Calculations on the Si-W pair (SiHf–WHf) in monoclinic hafnium oxide (minimum-energy configuration at every charge state) with HSE (remark: not checked against measurements) yield a relaxation volume (charge +1, Fermi level at the valence band top) of -5.6 Å³ and a relaxation volume (charge +1, Fermi level at the conduction band bottom) of -5.5 Å³.
With DD-PBE0 on HSE06 geometries, we obtain for Mg on Al's site next to interstitial H in wurtzite AlN (P63mc) (charge +1, spin 1/2, about Cs symmetry, nucleus: Al with 4 N at 1.87 to 1.91 Å, 1.91 Å from the atom with the most spin) (remark: the isotropic part lacks core polarization) an isotropic ²⁷Al hyperfine coupling a of -27.5 MHz and an axial ²⁷Al hyperfine coupling b (A∥ = a + 2b) of 1.71 MHz.